First-principles data

- As2 In6 P3 Sb1(10-10) surface [No. 157], 19.5 Å film: r2SCAN meta-GGA electron affinity 4.16 eV
- Mg2 O6 Si1 Ti1 [No. 146], In dopant on a Si site, 1 in 4: DFT (PBEsol) net spin moment of the cell 0.999 μB, largest spin moment on one atom 0.099 μB
- HfZr5N4 [Pm]: PET-MAD-S 1.6 (machine-learned potential) energy of formation -1.57 eV per atom
- Al3 Ga1 Te4, sheet: r2SCAN meta-GGA energy of mixing from AlTe and GaTe as such sheets -9.056 meV/atom
- Mn2 O8 S1 Se1 [No. 38]: CHGNet 0.3.0 (machine-learned potential) bulk modulus 41 GPa
- Al3 C3 In1 [No. 187]: DFT (PBEsol) density of states within about 0.4 eV of the Fermi level 0.262 states/eV per atom
- Hf1 O6 Zr2 [No. 5]: DFT (PBEsol) (remark: doubtful) hole mass (harmonic mean over directions) 2.111 m_e
- Co2Cu2In3Al3 [Pm]: DFT-LDA (remark: doubtful: it includes the strain energy of another functional's geometry) energy of formation -0.19 eV per atom
- C3 Ge2 Si5 [No. 5]: DFT (PBEsol) volume 13.9 Å³ per atom
- Ge1 Sb2 Zn1 [No. 115]: rev-vdW-DF2 volume 24.9 Å³ per atom
- As1 Cd1 P1 Sn1 [No. 160]: PET-OMat-S (machine-learned potential) volume 28.3 Å³ per atom
- Ta1 Te4 Ti1 [No. 164], neutral antisite Ta on the Te sublattice (next to 3 Ta), 24-atom cell: PBE+D3(BJ) mean outward shift of the defect site's first shell of neighbours -0.331 Å, largest shift of a host atom 0.364 Å